DFT results

1. Ti2NbZnC in #123: DFT-r2SCAN nearest-neighbour bond length d(Ti–C) 2.07 Å, nearest-neighbour bond length d(Nb–C) 2.15 Å, nearest-neighbour bond length d(Nb–Zn) 2.92 Å
2. Li4PbRhO6 in #5: DFT-r2SCAN nearest-neighbour bond length d(Rh–O) 1.96 Å, nearest-neighbour bond length d(Li–O) 1.99 Å, nearest-neighbour bond length d(Pb–O) 2.18 Å
3. LaY2InC in P4/mmm: DFT-r2SCAN bulk modulus 72 GPa
4. Li2Ti2CoRhSn2 in P-4m2: r²SCAN with spin–orbit coupling r2SCAN band gap with spin-orbit coupling 0.93 eV